With r²SCAN+SOC, we obtain for NaCu₃SSe (P3m1, No. 156) a volume of 22 Å^3/atom.

Calculations on ordered Zn₀.₂₅Cd₀.₅Hg₀.₂₅Se (Cm, No. 8) with DFT (LDA) yield a volume of 26 Å^3/atom.